## dried amorphous SiO2, with strained, exposed Si and 1.4 free OH per nm², reaction Mo(CO)6 → MoC6O6* (in which the surface's Si-O bond parts), 1.45 nm² cell, gas at 10 Pa
transition-state theory on ωB97M-V//r2SCAN+rVV10 results
remark: r2SCAN+rVV10 missed its lab check on sticking probabilities; one patch of a glass that a learned potential made; the slab has a lower form; with estimated vibrations
log10 of the surface reaction rate constant relative to the adsorbed state, k in s⁻¹, T = 250 °C: -2.0